{"formula": "α-cristobalite SiO2(101) with 4.9 single silanols per nm²", "case": "reaction Ge-O-H* + SiH3(NiPr2) → Ge-O-SiH3* + HNiPr2 (next cycle's ligand exchange; following O-H* + GeCl4 → O-GeCl3* + HCl and then O-GeCl3* + H2O → O-GeCl2(OH)* + HCl and then O-GeCl2(OH)* + H2O → O-GeCl(OH)2* + HCl and then O-GeCl(OH)2* + H2O → O-Ge(OH)3* + HCl; the grafted Ge is bonded to one O of the surface), 1.63 nm² cell", "xc": "r2SCAN+rVV10", "length of the new silicon–oxygen bond in the reaction product [angstrom]": 1.65, "length of the new hydrogen–oxygen bond in the reaction product [angstrom]": 0.97}
{"formula": "amorphous phase of In-Ga-Zn-O with 1:3:6 cation stoichiometry", "case": "O atom (bonded to 2 Ga and 1 Zn; 3.10 Å from the defect) at an O vacancy holding one H (charge -1; as H on metal; the missing O was bonded to 1 Ga and 3 Zn; nearest metals Zn at 1.5 Å, Ga at 1.7 Å, Zn at 2.0 Å, Zn at 2.3 Å and Ga at 3.4 Å)", "xc": "r2SCAN meta-GGA", "remark": "not checked against measurements; a learned potential made the glass; metals trap two of the electrons, and in HSE06 such forms are almost never as stable as charge +1; without the cell's charged background, about 0.2 eV higher per unit of positive charge; with the core hole its sign may differ", "ΔEB(O 1s, initial state) with respect to the pristine-film O average [eV]": -0.28, "initial-state contribution to the O 1s binding energy shift, referenced to the same atom with no defect present [eV]": -0.12}
{"formula": "zinc-blende BP", "sg": "F-43m", "case": "H on P's site, charge -1, 1 unpaired electron, H relaxed off the site, no free-carrier scattering, 1e20 defects/cm³", "xc": "PBEsol (partly with r2SCAN force constants) + T-matrix and Boltzmann transport", "remark": "the same calculation in r2SCAN missed its lab check on dopants that give free carriers; leaves out scattering by the defect's spin or reorientation; from a small supercell, whose images affect the defect strongly", "lattice thermal conductivity at 300 K with defect scattering from the mass difference only [W/m·K]": 336, "lattice thermal conductivity κL at 300 K including only the force-constant perturbation of the defect [W/m·K]": 114}
{"formula": "bare Rh(111) substrate", "case": "ordered monolayer of the carboxylic acid C3H6O2 (R-COOH → RCOO* + ½ H2, R = ethyl), surface density 4.02 molecules per nm², 1 in each cell", "xc": "rev-vdW-DF2", "remark": "not checked against measurements", "reaction energy per molecule relative to the uncoated surface and gas-phase molecules (negative = favorable) [eV]": -1.02, "area-normalised energy of reaction between the uncoated substrate and the vapour (negative when exothermic) [eV/nm²]": -4.1, "work function of the bare surface [eV]": 5.46}
{"formula": "S substituting for Si at the coincidence interface of tetragonal MoSi2(110) with Ti(0001)", "case": "one solute atom per 0.71 nm², matched at 4:9 surface cells, rotated by 0.1°, Ti strained by 2.8% and 2.5%", "xc": "r2SCAN meta-GGA", "remark": "not checked against measurements; an idealized interface, with no sites tried inside the Ti; a lower structure may exist; a lower, rearranged form isn't counted; the conductor would break within itself first", "substitutional-solute segregation energy to the MoSi₂ fracture surface from bulk MoSi₂ (negative for favorable segregation) [eV]": -2.47}
{"formula": "amorphous In-Ga-Zn oxide (In:Ga:Zn = 1:1:4)", "case": "O atom (bonded to 1 In, 1 Ga and 2 Zn; 2.89 Å from the defect) at an O vacancy (charge 0; the missing O was bonded to 1 In, 1 Ga and 2 Zn; nearest metals Ga at 1.6 Å, Zn at 1.7 Å, In at 2.1 Å, Zn at 2.6 Å and Ga at 3.3 Å)", "xc": "HSE06 on r2SCAN geometries", "remark": "such values missed their lab check; a learned potential made the glass", "C_Q(¹⁷O) [MHz]": -1.97}
{"formula": "Si₀.₅Ge₀.₅(100) with OH at each dimer's Si site and H at its Ge site, arranged on alternate sides of the dimer row", "case": "band of the Si-O stretch of OH bonded to Si (mixed with the bend of OH bonded to Si; motion of the slab's own bonds; the lower in wavenumber of 2 such; 2 modes per cell) at the reacting site before the step O-H* + Hf(NMe2)4 → O-Hf(NMe2)3* + HNMe2, 1.2 nm² per periodic cell", "xc": "r2SCAN+rVV10", "remark": "not checked against measurements; one random arrangement of the alloy", "per-cell infrared absorption intensity for light polarized normal to the surface [km/mol]": 160}
{"formula": "clean Ge(001)-(2×1)", "case": "reaction Pb (adatom) + Ge (top layer) → Pb (top layer) + Ge (adatom) (an adatom's exchange into the top layer), in-plane supercell area 2.56 nm²", "xc": "r2SCAN+rVV10", "ZPE correction to the barrier [eV]": 0.00, "zero-point vibrational energy (ZPVE) correction to the reaction energy [eV]": 0.00}